V$_{6}$PtGa (Pm$\bar{3}$), neutral missing vanadium atom (Va$_{V}$), relative to the pure elements, supercell of 32 atoms | HSE (remark: doubtful: it includes the strain energy of another functional's geometry) | formation energy: 2.89 eV
Si$_{8}$C$_{7}$Ge (Pmm2), neutral missing silicon atom (V$_{Si}$) (site 4 of 6), relative to the pure elements, supercell of 32 atoms | SCAN+rVV10 (remark: doubtful: it includes the strain energy of another functional's geometry) | formation energy: 5.98 eV
Hg$_{2}$NiTeO$_{6}$ (R$\bar{3}$), neutral tellurium-on-mercury antisite defect (Te$_{Hg}$), relative to the pure elements, supercell of 40 atoms | GGA-PBEsol (remark: not the ground state) | formation energy: -0.48 eV
Mn3Pd12Sb (P4/mmm), neutral Mn-on-Pd antisite (site 5 of 5), 32-atom cell, from the pure elements | r²SCAN | formation energy: -0.33 eV